Computed values

[r²SCAN+rVV10] NbBS (space group R-3m): electrons per atom (filled shells, Nb 4d) = 4.1, electrons per atom (filled shells, B 2p) = 2.5, electrons per atom (filled shells, S 3p) = 4.3, band centre from the Fermi level (filled shells, S 3p) = -3.41 eV
[DFT (r2SCAN)] ScPt6Sn (space group P4/mmm): shear modulus = 78.7 GPa, Young's modulus = 211 GPa, Poisson ratio = 0.34, density = 17.3 g/cm³, hydrostatic bulk modulus = 219 GPa, universal anisotropy index = 0.25
[hybrid DFT (HSE06)] Bi4(Te2O10)(IO3)2Cl2 (space group Cc): calculated least direct gap = 4.34 eV, calculated band gap with spin-orbit coupling = 3.85 eV, calculated least direct gap with spin-orbit coupling = 3.85 eV
[r²SCAN+U shifted to the HSE06 gap] NdCoB5O10 (space group P21/c) (remark: 4f levels left out): onset of direct absorption at 1 per μm = 5.55 eV, calculated onset above band gap = 0.49 eV, onset of direct absorption at 10 per μm = 7.74 eV, direct absorption at 589 nm = 0.00 per μm, efficiency of an ideal solar cell 0.5 μm thick by direct absorption = 0.0 %
[r²SCAN+U] SrNiIrO6 (space group P312): largest spin moment within a sphere = 1.05 μB
[DFT (r2SCAN)] CoNi2 (space group I4/mmm): quadrupole coupling size (Ni) = 2.14 MHz, highest NQR line (Ni) = 1.07 MHz
[DFT (r2SCAN)] Sc2Pd4ZnSn (space group R-3m): shear modulus = 39.1 GPa, Young's modulus = 107 GPa, Poisson ratio = 0.37, density = 8.73 g/cm³, hydrostatic bulk modulus = 136 GPa, universal anisotropy index = 2.2
[r²SCAN+U+rVV10] Na2TlTiBr6 (space group P1): magnetic moment = 0.10 μB per atom
[DFT (r2SCAN)] Sr2YPtO6 (space group P2_1/c): electrons per atom (filled shells, Y 4d) = 1.3, band centre from the Fermi level (filled shells, Y 4d) = -3.07 eV, electrons per atom (filled shells, Pt 5d) = 7.3, band centre from the Fermi level (filled shells, Pt 5d) = -4.45 eV, electrons per atom (filled shells, O 2p) = 5.0, band centre from the Fermi level (filled shells, O 2p) = -2.62 eV
[DFT (r2SCAN)] Cs3BeF5 (space group I4/mcm): electron effective mass = 0.47 electron masses
[DFT (r2SCAN)] BaYPt10 (space group Pmmm): width of hyperbolic range = 0.00 eV, mean interband ε2 from 800 to 2500 nm = 46
[DFT (r2SCAN)] PdAsS (space group P2_13): elastic constant (C11) = 177 GPa, elastic constant (C12) = 76.2 GPa, elastic constant (C44) = 35.9 GPa